Zn2GaPN4 (I-4, #82) was studied in r2SCAN, where its E(VB) − E(VB−1) equals 0.95 eV.
BaSi2B2O8 (Pnma) was studied in r2SCAN, where its E(VB) − E(VB−1) equals 0.00 eV.
Within r2SCAN, CeMgTcN3 (P21/m, #11) is found to have an E(VB) − E(VB−1) of 0.04 eV.
C6H10O5 (P21, #4) was studied in r²SCAN+rVV10, where its E(VB) − E(VB−1) equals 0.00 eV.
Within r²SCAN+rVV10, Tl4PoSe4 (C2/m, #12) is found to have an E(VB) − E(VB−1) of 0.44 eV.
CsIn3Cl8 (P-3m1) was studied in r²SCAN+rVV10, where its E(VB) − E(VB−1) equals 1.14 eV.
Within r2SCAN, FrK2F3 (P-3m1, #164) is found to have an E(VB) − E(VB−1) of 0.01 eV.
Within r2SCAN, Li4MgN3H3 (Imm2) is found to have an E(VB) − E(VB−1) of 0.25 eV.